- Ti2Zn3Sn (P-62m, hexagonal): DFT-r2SCAN calculated electronic band gap 0.0 eV